DFT results

We ran HSE on In2GaAlP3Sb [Cm] and found that its computed minimum vertical band gap is 0.922 eV. When Cu1 Ga1 S2 (chalcopyrite, I-42d) is measured, the band gap is 2.5 eV (298 K, direct). When monoclinic Cu1 Ga1 S2 [Cc] is calculated with HSE, the computed minimum vertical band gap is 2.181 eV. When orthorhombic Mg1 O3 V1 [Cmcm] (-3% uniaxial strain along [001]) is calculated with HSE, the magnetic moment per atom is 0.20 Bohr magnetons per atom. We ran SevenNet-l3i5 (machine-learned potential) on orthorhombic Au1 Cu1 Pd4 Sn2 [Amm2] (remark: without LO-TO splitting) and found that its top zone-centre optical mode is 171 cm-1.